Simulation summary

* free-standing ML h-BN containing the Ge_B–H adatom complex: rev-vdW-DF2 (remark: depends on the cell's size; not checked against measurements) formation energy when neutral (from diamond-structure Ge, H2 gas and α-B) 3.55 eV
* O_Se–V_Se complex with both defects in the same Se plane of free-standing monolayer 2H-MoSe2: r2SCAN+rVV10 (remark: not checked against measurements) ΔHf(q = 0) vs O2 gas and solid Se 1.28 eV
* substitutional defect Ag_S in an unsupported 2H-MoS2 sheet one monolayer thick: rev-vdW-DF2 (remark: a lower bound, as the guest's own compounds aren't counted; not checked against measurements) formation energy of the neutral defect under Mo-rich conditions, with μ_Ag referenced to fcc Ag 2.00 eV, formation energy of the neutral defect under S-rich conditions, with μ_Ag referenced to fcc Ag 3.34 eV
* 1T-HfS2 (monolayer, free-standing), defect: K adatom: rev-vdW-DF2 (remark: depends on the cell's size; not checked against measurements) formation energy of the neutral defect relative to bulk bcc K -1.91 eV
* substitutional defect Ta_W in an unsupported 2H-WSe2 sheet one monolayer thick: r2SCAN+rVV10 (remark: depends on the cell's size; not checked against measurements) charge-neutral formation energy with respect to bcc tantalum and bcc tungsten -0.75 eV
* substitutional defect In_Te in an unsupported 2H-MoTe2 sheet one monolayer thick: r2SCAN+rVV10 (remark: a lower bound, as the guest's own compounds aren't counted; not checked against measurements) neutral-state formation energy at Mo-rich chemical potentials, with solid indium as the In source 2.05 eV, neutral-state formation energy at Te-rich chemical potentials, with solid indium as the In source 2.38 eV
* Hf on S's site in free-standing monolayer 2H-WS2: hybrid DFT (HSE06) (remark: not checked against measurements) formation energy when neutral (from hcp Hf and α-S) 3.30 eV
* O-for-Se substitution in a freestanding monolayer of InSe: rev-vdW-DF2 (remark: a lower bound, as the guest's own compounds aren't counted; not checked against measurements) formation energy of the neutral defect under In-rich conditions, with μ_O referenced to O2 gas -2.04 eV, formation energy of the neutral defect under Se-rich conditions, with μ_O referenced to O2 gas -1.15 eV
* niobium substituting for tungsten in a free-standing 2H Janus WSSe single layer: hybrid DFT (HSE06) (remark: not checked against measurements) charge-neutral formation energy with respect to bcc niobium and bcc tungsten -0.73 eV